Simulation summary

r2SCAN+rVV10 gives a (100)-oriented AlCo<sub>3</sub>Si<sub>5</sub> surface (#15) (11.4 Å thick film) a workfunction of 5.01 eV.

DFT-HSE06 gives Pb<sub>In</sub> in Al<sub>2</sub>As<sub>3</sub>In (#31) (1/4 substitution) (remark: doubtful) a substitutional energy of 1.57 eV.

DFT-HSE06 predicts that a (11-20)-oriented LaLuO<sub>3</sub> surface (#156) (5.6 Å thick film) has an ionization potential (IP) of 4.92 eV.

DFT-HSE06 gives the (110) surface of Mg5ZnGa4 (P4/mmm) (9.3 Å film) (remark: doubtful: it includes the strain energy of another functional's geometry) a surface formation energy of 0.63 J/m2.

DFT (LDA) gives a neutral Cu vacancy in Ca2MgCu2 (P-3m1) (30-atom cell, from the pure elements) (remark: doubtful: it includes the strain energy of another functional's geometry) an E<sub>form</sub> of 0.06 eV.

DFT-r2SCAN predicts that a nanosheet of GeSSe<sub>3</sub>Zr (#36) (2-layer-thick film) has an ionization potential (IP) of 5.25 eV.

DFT-HSE06 gives a (010) slab of C<sub>6</sub>Hf<sub>5</sub>Sc (~10 Å slab cut parallel to {110} of the cubic parent structure, with Zr occupying the outermost Hf sites) an electronic DOS in a window of about ±0.2 eV centered on the Fermi energy of 0.234 states/eV per atom.

r2SCAN0 gives GaAl5N6 (Amm2) a calculated largest energy gap near the Fermi level of 5.404 eV and a calculated energy of the lowest unoccupied state relative to the highest occupied state of 5.404 eV.

DFT-HSE06 predicts that a (001) slab of CaPd<sub>2</sub>Sn (thickness ≈ 11 Å, indices referred to the ordered cell, Mg substituted for the outermost Ca) has a calculated energy gap of 0.00 eV.

DFT (LDA) gives neutral V<sub>Ga</sub> in Ag<sub>4</sub>GaSn (#12) (24-atom cell, chemical potentials of the pure elements) (remark: doubtful: it includes the strain energy of another functional's geometry) an E<sub>form</sub> of 1.32 eV.

DFT-PBEsol predicts that La<sub>2</sub>O<sub>6</sub>TiZn (#14) has an enthalpy of formation of -3.06 eV/atom.

r2SCAN+rVV10 predicts that O<sub>F</sub> (next to 6 F and 3 La) in F<sub>3</sub>La (#165) (1/54 substitution) has a M<sub>tot</sub> per cell of 1 Bohr magnetons and a largest on-site spin moment of 0.908 Bohr magnetons.

r2SCAN+rVV10 gives NTa<sub>2</sub> (#162) an electronic DOS in a window of about ±0.4 eV centered on the Fermi energy of 0.352 states/eV per atom.

DFT-HSE06 predicts that neutral V<sub>Ir</sub> (site 1 of 3) in Ge<sub>3</sub>Ir<sub>4</sub>SiY<sub>2</sub> (#115) (supercell of 30 atoms) has an electronic DOS in a window of about ±0.4 eV centered on the Fermi energy of 0.400 states/eV per atom.

PET-OMat-S (machine-learned potential) predicts that Mn<sub>4</sub>NbZr (#164) has a lowest optical-branch frequency at the BZ center (negative for an imaginary mode) of 80.63 cm^-1.

DFT-PBEsol gives Ba2ZnO3 (C2/c) an enthalpy of formation of -2.33 eV/atom.

DFT-PBEsol gives Cl substituting for Te in a sheet of Si2Te (1 in 8) (remark: doubtful) a workfunction of 4.09 eV.

HISS gives Hf<sub>3</sub>S<sub>8</sub>Sn (#10) a m<sub>e</sub>* of 0.43 m_0.

DFT-HSE06 gives a (10-10)-oriented Co<sub>4</sub>FePt surface (#191) (3.5 Å thick film) (remark: doubtful: the cells may be in different spin or electronic states, so their differences needn't come from the stated change) an electronic DOS in a window of about ±0.2 eV centered on the Fermi energy of 0.179 states/eV per atom, a spin polarisation in the vicinity of the Fermi level of 48.05 % and a largest on-site spin moment of 3.289 Bohr magnetons.

WC predicts that CsRb2ScF6 (Fm-3m) (remark: doubtful: it includes the strain energy of another functional's geometry) has an E<sub>mix</sub> (ref. Cs<sub>3</sub>ScF<sub>6</sub> and Rb<sub>3</sub>ScF<sub>6</sub>, both Fm-3m) of 39.51 meV/atom.

DFT-PBEsol gives Al<sub>6</sub>RhZn<sub>2</sub> (#189) a lowest optical-branch frequency at the BZ center (negative for an imaginary mode) of 82.02 cm^-1.

r2SCAN+D3(BJ)-ATM predicts that Ag<sub>3</sub>AsS<sub>4</sub> (#121) has a m<sub>e</sub>* of 0.15 m_0.

DFT-PBEsol gives Mo<sub>La</sub> in delafossite CuLaO<sub>2</sub> (1/13 substitution) a substitutional energy of 6.25 eV.

DFT-r2SCAN predicts that Ge substituting for P in Ga3Al3N4P2 (P-4m2) (1 in 8) has a calculated energy of the lowest unoccupied state relative to the highest occupied state of 0.000 eV.

r2SCAN+rVV10 gives Si<sub>Ga</sub> (site 1 of 2) in FeGa<sub>2</sub>MnRu<sub>4</sub> (#123) (1/8 substitution) (remark: doubtful: the average over energy may be far from the value at the Fermi level itself, and can even change the other way) a spin polarisation in the vicinity of the Fermi level of 64.97 %.

r2SCAN+D3(BJ) gives Cd substituting for In in YSc2InN4 (Cmmm) (1 in 6) a substitutional energy of 1.96 eV.

DFT-PBEsol gives a (100) slab of As<sub>2</sub>SrZn<sub>2</sub> (thickness ≈ 8 Å, indices referred to the ordered cell, Bi substituted for the outermost As) an average nearest-neighbor distance of 2.675 angstrom, a thickness t measured between outermost atomic centres of 7.419 angstrom and a distance from a substituted site to the nearest host atom in the film of 2.662 angstrom.

DFT-PBEsol predicts that a (001) slab of V<sub>2</sub>W<sub>5</sub> (~14 Å slab cut parallel to {310} of the cubic parent structure, with Cr occupying the outermost W sites) has a net magnetization of 0.11 μ_B/atom.

DFT-PBEsol predicts that Se<sub>C</sub> (next to 6 Cr) in CCrGaTa (#164) (1/8 substitution) has an electronic DOS in a window of about ±0.4 eV centered on the Fermi energy of 0.684 states/eV per atom.

DFT (LDA) predicts that the (100) surface of BeCu2Br4 (I-42m) (5.6 Å film) has an ionization potential (IP) of 5.92 eV.

DFT-r2SCAN gives AuGa<sub>2</sub>RhSr (#129) a lattice parameter along the a axis of 4.392 angstrom and a c lattice constant of 10.44 angstrom.

r2SCAN+D3(BJ) predicts that the (001) surface of Ag2SeO4 (Fddd) (15.7 Å film) has a calculated energy gap of 1.06 eV.